Calculated properties

[DFT-PBEsol] α-cristobalite SiO2(101) surface with 4.9 single silanol groups per nm², band of the scissor of CH2 bonded to C and Zn (one mode per cell) at the reacting site after the step Hf-O-H* + ZnEt2 → Hf-O-ZnEt* + C2H6 (earlier: HfCl4 binds at O-H and loses Cl as HCl, then H2O replaces the grafted group's Cl with OH, releasing HCl (three times)), lateral cell size 1.6 nm² (remark: not checked against measurements; another conformer than in r2SCAN+rVV10; the product may have lower forms; rough, from few k-points): infrared intensity per cell, sum of the two in-plane polarizations = 0.1 km/mol